## manganese tin sulfide Mn2SnS4 [I-42m]
PBEsol results
density: 3.89 g/cm³
measured: Mn2SnS4 (tetragonal): density 4.15 g/cm³ (calculated from X-ray cell)